DFT results

Task: estimate the PBEsol result for B2 HfRu (+3% strain along the [111] axis, no transverse cell relaxation) (remark: without LO-TO splitting).
Answer: highest Γ-point phonon frequency 164 cm⁻¹

Q: What does EAM (force field) give for Ni$_2$Pd intermetallic [P2/m, #10] (remark: without LO-TO splitting)?
A: The highest Γ-point phonon frequency is 276 cm⁻¹.

Task: estimate the PBEsol result for LiAu2 [Fd-3m] (remark: without LO-TO splitting).
Answer: highest Γ-point phonon frequency 234 cm⁻¹

Task: estimate the PET-OMat-S (machine-learned potential) result for Ti2MnRu3 [P4/mmm] (remark: without LO-TO splitting).
Answer: highest Γ-point phonon frequency 318 cm⁻¹

Q: What does r2SCAN give for Co2NiCuAl4 [Pmm2] (remark: without LO-TO splitting)?
A: The highest Γ-point phonon frequency is 377 cm⁻¹.

Experiment gives CdSe (F-43m) a zone-centre TO phonon of 169 cm⁻¹ (zincblende, 300 K).
Q: What does r2SCAN give for zinc blende CdSe [F$\bar{4}$3m, #216] (remark: without LO-TO splitting)?
A: The highest Γ-point phonon frequency is 164 cm⁻¹.

Task: estimate the MACE-MPA-0 (machine-learned potential) result for PuPt [R-3m] (remark: not the ground state; without LO-TO splitting).
Answer: highest Γ-point phonon frequency 113 cm⁻¹

Q: What does PBEsol give for copper platinum fluoride (CuPtF$_6$) [P$\bar{3}$1c, #163] (remark: without LO-TO splitting)?
A: The highest Γ-point phonon frequency is 554 cm⁻¹.